crystal & symmetry & case & method & remark & result \\
\hline
Nb7Ru (1 0 0) & I4/mmm, #139 & thickness t = 4.6 Å & DFT-r2SCAN & - & WF 4.40 eV \\
Cd2Zn5S7 & R3m & - & DFT-r2SCAN & - & lattice parameter a 3.891 angstrom; c lattice constant 67.68 angstrom \\
hexagonal perovskite rubidium cobalt trichloride (11-20) & P6_3/mmc, #194 & thickness t = 10.4 Å & r2SCAN+rVV10 & doubtful: the run may have ended in a false, metastable or unconverged electronic or spin state & conduction band minimum below the vacuum level 4.79 eV \\
YAuIn & P31m, #157 & neutral Au vacancy (next to 6 In and 3 Y), cell size N_atoms = 27 & DFT-r2SCAN & - & DOS within ~0.4 eV of EF 0.438 states/eV per atom \\
TaCo5 & Cmmm, #65 & - & DFT (LDA) & - & net magnetic moment μ 0.75 μB/atom \\
Na3InSb2 & P2_1/c, #14 & Sn substituting for Sb (site 3 of 4), 1 out of 16 & DFT-PBEsol & doubtful & substitution energy E_sub 0.90 eV \\
MgZrAl (10-10) & P-62m, #189 & thickness t = 20.4 Å & WC & doubtful: it includes the strain energy of another functional's geometry & surface energy 1.66 J/m^2 \\
MgCu5 & C2/m, #12 & - & DFT-PBEsol & - & DOS within ~0.2 eV of EF 0.316 states/eV per atom \\
TaNb2N3 & P-3m1, #164 & Zr substituting for Nb (site 1 of 2), 1 out of 16 & r2SCAN+SOC & - & DOS within ~0.4 eV of EF 0.208 states/eV per atom \\
BaTa6O16 & Amm2, #38 & - & DFT-r2SCAN & - & computed maximum gap around the Fermi energy 2.757 eV; computed E_LUMO − E_HOMO 2.757 eV \\
Ga4TeS3 & Cm, #8 & - & PET-OMAD-S+D3(BJ) (machine-learned potential) & without LO-TO splitting & highest-frequency Γ mode without LO–TO splitting 348 1/cm \\
PbCdSn2Te2Se2 & Pmmm, #47 & - & DFT-PBEsol & - & average volume per atom 28.3 Å³/atom \\
B2 ruthenium aluminide & - & - & v2-sregTM & doubtful & DOS within ~0.4 eV of EF 0.709 states/eV per atom \\
V5S4 & I4/m, #87 & P substituting for S, 1 out of 12 & DFT-r2SCAN & - & lattice parameter a 8.937 angstrom; c lattice constant 3.169 angstrom; mean distance between the dopant and its 6 nearest neighbours 2.405 angstrom; relative change in mean atomic volume 0.203 % \\
LiCaSi2 & Pnma & Mg substituting for Li, 12.5% Mg & LAK & - & DOS within ~0.4 eV of EF 0.243 states/eV per atom \\
AgCuAl2Se4 (1 0 0) & I-42m, #121 & thickness t = 5.6 Å & r2SCAN+D3(BJ) & doubtful: it includes the strain energy of another functional's geometry & surface energy 1.07 J/m^2 \\
Sc3Zn7Ga2 (1 0 0) & C2/m, #12 & thickness t = 4.2 Å & DFT (LDA) & - & WF 3.65 eV \\
TiCoAgAl (1 1 0) & P4mm, #99 & thickness t = 4.0 Å & DFT-r2SCAN & doubtful & DOS within ~0.2 eV of EF 0.830 states/eV per atom \\
CdZn2S3 & Imm2 & In substituting for Cd, 1 in 5 & DFT (LDA) & - & computed maximum gap around the Fermi energy 1.158 eV; computed E_LUMO − E_HOMO 0.000 eV \\
Zr4PdAg & P4/mmm & neutral Zr vacancy (13-fold site), 24-atom cell & DFT-r2SCAN & - & DOS within ~0.4 eV of EF 0.743 states/eV per atom \\
Mg4CuGa & C2/c, #15 & neutral native Mg interstitial, 24-atom supercell, elemental reference states & MACE-MPA-0 (machine-learned potential) & - & defect formation enthalpy ΔHf 0.81 eV \\
Hf4CuSi & P4/mcc & Zr substituting for Hf, 1 in 16 & DFT-r2SCAN & - & DOS within ~0.4 eV of EF 0.898 states/eV per atom \\
hexagonal Gd2O3 & P-3m1 & Cl substituting for O (4-fold site), 1 in 18 & DFT-PBEsol & - & M_tot per cell 83 μ_B; maximum local spin moment 6.817 μ_B \\
Mn4Co8ZnIn3 & Pm-3m & - & DFT-r2SCAN & doubtful & Hill-averaged shear modulus GH 71.12 GPa; modulus of elasticity (Hill average) 181.0 GPa; largest normal-mode wavenumber at the simulation cell's Brillouin-zone center 263.1 1/cm; mL (most magnetic element) 0.010 μ_B; ΔH_mix relative to MnCo2Zn (Fm-3m) and MnCo2In (Fm-3m) 4.864 meV per atom; ν (Hill average) 0.272 \\